Simulation summary

rev-vdW-DF2 run on the reaction Ir(cod)(Cp)* → Ir(cyclo[CCH2CH2CHCHCH2CH2CH])(Cp)* + H* on Ir(211) precovered with 1.6 (Cp) per nm², 1.82 nm² cell, cod: 1,5-cyclooctadiene (remark: the barrier may be far too high, as the path may not begin at the reactant's lowest pose) finished: breaking C-H bond distance at the TS = 1.48 angstrom, magnitude of the TS imaginary frequency with the slab atoms held fixed = 611 1/cm, q_ads(TS), net Bader charge = -0.21 e, ZPVE correction to the forward barrier height = -0.18 eV